BIr3Mg (R-3m) by r2SCAN meta-GGA → width of hyperbolic range 0.00 eV, mean interband ε2 from 800 to 2500 nm 43
Pd5PtY4 (C2/m) by r2SCAN meta-GGA → width of hyperbolic range 0.00 eV, mean interband ε2 from 800 to 2500 nm 37
BaRh5Sb3 (Cmcm) by r2SCAN meta-GGA → width of hyperbolic range 0.00 eV, mean interband ε2 from 800 to 2500 nm 36
Zr6RuPd (I4/mmm) by r2SCAN meta-GGA → width of hyperbolic range 0.00 eV, mean interband ε2 from 800 to 2500 nm 47
Cu2FeRh (I-4m2) by r2SCAN meta-GGA → width of hyperbolic range 0.00 eV, mean interband ε2 from 800 to 2500 nm 30
NiZr3 (Pnma) by r2SCAN meta-GGA → width of hyperbolic range 0.00 eV, mean interband ε2 from 800 to 2500 nm 53
Zr2Ti3Rh (R-3m) by r2SCAN meta-GGA → width of hyperbolic range 0.00 eV, mean interband ε2 from 800 to 2500 nm 48
Al2Au3Cu (Imma) by r2SCAN meta-GGA → width of hyperbolic range 0.00 eV, mean interband ε2 from 800 to 2500 nm 27
Y4Rh9Ga5 (R-3m) by r2SCAN meta-GGA → width of hyperbolic range 0.00 eV, mean interband ε2 from 800 to 2500 nm 47
Ni6SrZn6 (Immm) by r2SCAN meta-GGA → width of hyperbolic range 0.00 eV, mean interband ε2 from 800 to 2500 nm 45
IrRh2Zn8 (Immm) by r2SCAN meta-GGA → width of hyperbolic range 0.00 eV, mean interband ε2 from 800 to 2500 nm 31
Y3TiGa12 (P4/mmm) by r2SCAN meta-GGA → width of hyperbolic range 0.00 eV, mean interband ε2 from 800 to 2500 nm 43